DFT results

[r2SCAN] PtMg3Ba in Pm-3m: perceptual lightness L* = 74, colour parameter a* = -2, CIE 1976 b* coordinate = -5, chroma C* = 5